{"compound": "Al5Rh4Ni", "space_group": "P4/m, #83", "method": "r²SCAN", "remark": "doubtful: it includes the strain energy of another functional's geometry", "formation energy [eV per atom]": -1.06}